DFT results

[r2SCAN+rVV10] amorphous SiO2 with 4.1 OH per nm², band of the O-H stretch of weakly hydrogen-bonded OH bonded to Si (one mode per cell) at the reacting site before the step O-H* + O-MoCl4* → (O)2MoCl3* + HCl (earlier: MoCl5 binds at O-H and loses Cl as HCl), 1.5 nm² cell (remark: such values missed their lab check in r2SCAN+rVV10; one small patch, and a learned potential made the glass): ν̃_harm = 3745 cm⁻¹, harmonic frequency with H replaced by D = 2727 cm⁻¹